Computed values

crystal & symmetry & system & method & remark & result & experimental value \\
\hline
trigonal ScPd$_2$AgGa$_2$ & P$\bar{3}$m1 & - & LDA & doubtful: it includes the strain energy of another functional's geometry & E$_f$ -0.6 eV atom⁻¹ & - \\
tetragonal Zr$_4$CoGa(101) & P4/mcc & 6.2 Å thick & HSE06 & - & workfunction 3.6 eV & - \\
hexagonal LiBaP(11$\bar{2}$0) & P$\bar{6}$m2 & 13.1 Å thick & r2SCAN & - & surface energy γ 0.7 J/m^2 & - \\
monoclinic Cd$_4$SeTe$_3$ & Pc & S on the Te site (site 2 of 3), substitution level 1/12 & r2SCAN & - & substitution energy -0.4 eV & - \\
orthorhombic La$_3$PSe$_2$(001) & Immm & 19.2 Å thick & r2SCAN & - & density of electronic states g(E) within roughly 0.2 eV on either side of the Fermi level 0.450 states/eV per atom & - \\
NaHSe & Ama2 & - & M08-SO & - & theoretical maximum gap around the Fermi energy 5.181 eV; theoretical energy of the lowest unoccupied state relative to the highest occupied state 5.181 eV & - \\
tetragonal Mg$_8$Ag$_6$AlGa & I4/mmm & - & HSE06 & - & E$_f$ -0.2 eV atom⁻¹ & - \\
tetragonal PtPb$_2$ & I4/mcm & Ag on the Pb site, substitution level 1/16 & PBEsol & - & density of electronic states g(E) within roughly 0.4 eV on either side of the Fermi level 0.482 states/eV per atom & - \\
CaAg2S2 & P-3m1 & (11-20) surface, 4.1 Å film & LDA+SOC & - & surface energy γ 0.7 J/m^2 & - \\
Ga5AlP5Sb & Pmm2 & neutral Ga-on-P antisite (site 2 of 5), 24-atom cell, from the pure elements & OFR2 & doubtful: it includes the strain energy of another functional's geometry & ΔE$_f$ 2.4 eV & - \\
rhombohedral FrOsF$_6$(11$\bar{2}$0) & R$\bar{3}$ & 4.0 Å thick & r²SCAN+D3(BJ)-ATM & - & theoretical VBM–CBM gap 2.1 eV & - \\
monoclinic AsOF & P2$_1$ & neutral H at an interstitial site, 36-atom supercell, elemental reference states & r²SCAN+D3(BJ) & doubtful: it includes the strain energy of another functional's geometry & ΔE$_f$ 1.0 eV & - \\
La3AuGa2 & P4/mmm & (110) surface, 5.3 Å film & WC & doubtful: it includes the strain energy of another functional's geometry & surface energy γ 1.0 J/m^2 & - \\
tetragonal Ba$_2$AsH & P4/nmm & - & HSE06 & - & m$_h$* (harmonic average over directions) 0.438 m₀ & - \\
triclinic Cs$_4$Tl$_4$Te$_4$SeS & P$\bar{1}$ & - & PET-OMAD-S (machine-learned potential) & - & E$_f$ -0.6 eV atom⁻¹ & - \\
monoclinic K$_2$Rh$_2$SeS$_3$ & Cm & - & r2SCAN & - & V/N 21 A^3/atom & - \\
MnP-type PdSi & Pnma & Cu substituting for Pd, 1 in 16 & r2SCAN & - & density of electronic states g(E) within roughly 0.4 eV on either side of the Fermi level 0.273 states/eV per atom & - \\
In4P3As & - & (11-20) film, about 10 Å thick ({110} on the underlying cubic axes) & HSEsol & - & theoretical VBM–CBM gap 1.5 eV & - \\
tetragonal MnCo$_4$ & I4/m & - & r²SCAN+rVV10 & - & density of electronic states g(E) within roughly 0.2 eV on either side of the Fermi level 0.678 states/eV per atom; spin polarization near the Fermi level -57.80 %; largest local spin magnetic moment μ$_{spin}$ 3.453 Bohr magnetons & - \\
tetragonal PdTeI(001) & P4$_2$/mmc & 5.6 Å thick & HSE06 & - & theoretical VBM–CBM gap 0.0 eV & - \\
tetragonal Ti$_5$Pd(110) & P4/mmm & 6.1 Å thick & r²SCAN+rVV10 & - & density of electronic states g(E) within roughly 0.2 eV on either side of the Fermi level 1.214 states/eV per atom & - \\
orthorhombic SrS$_3$ & Aea2 & - & r2SCAN & - & theoretical maximum gap around the Fermi energy 1.322 eV; theoretical energy of the lowest unoccupied state relative to the highest occupied state 1.322 eV & - \\
FeCo3Pd3 & Imm2 & (100) surface, 6.6 Å film & LDA & doubtful: it includes the strain energy of another functional's geometry & surface energy γ 2.7 J/m^2 & - \\
V5Cr & P63/mmc & (10-10) surface, 8.5 Å film & r²SCAN+rVV10 & - & density of electronic states g(E) within roughly 0.2 eV on either side of the Fermi level 1.056 states/eV per atom & - \\
ScTi2Co3 & P4/mmm & (101) surface, 11.3 Å film & PBEsol+DMFT & - & largest persistent d-electron local moment in the paramagnet 0.563 Bohr magnetons; max. d-shell μ$_{inst}$ 1.663 Bohr magnetons; quasiparticle mass enhancement 1.619 & - \\
trigonal Ge & P$\bar{3}$m1 & vanadium at a substitutional site, substitution level 1/36 & LDA & doubtful: the moment doesn't fit the electron count, so bands are partly filled on this k-mesh & total spin magnetic moment of the cell 1.5 Bohr magnetons; largest local spin magnetic moment μ$_{spin}$ 1.448 Bohr magnetons & - \\
GdNiSb & F-43m & Hf substituting for Gd, 1 in 8 & PBEsol & doubtful & largest local spin magnetic moment μ$_{spin}$ 6.801 Bohr magnetons & - \\
triclinic Mg$_2$GaHg$_5$Te$_8$ & P1 & two solute atoms near each other & HSE06 & - & theoretical maximum gap around the Fermi energy 0.366 eV; largest local spin magnetic moment μ$_{spin}$ 0.000 Bohr magnetons & - \\
monoclinic Zr$_2$NiS$_4$ & Cm & - & PBE0-1/3 & - & theoretical maximum gap around the Fermi energy 1.990 eV; theoretical energy of the lowest unoccupied state relative to the highest occupied state 1.990 eV & - \\
Sc2Rh3Ga & P-3m1 & neutral Rh vacancy (next to 3 Ga and 5 Sc), 36-atom cell, from the pure elements & PET-MAD-S 1.6 (machine-learned potential) & - & ΔE$_f$ 1.7 eV & - \\
Mo3B2 & P4/mbm & - & PBEsol & - & length of lattice vector a 5.986 Å; c lattice constant 3.123 Å & a = 6, c = 3.1 Å (tetragonal) \\
hexagonal Mn$_6$Ga$_5$ & P6$_3$/mmc & neutral H at an interstitial site, Ga-rich limit, 44-atom supercell & r²SCAN+rVV10 & doubtful: it includes the strain energy of another functional's geometry & ΔE$_f$ 0.3 eV & - \\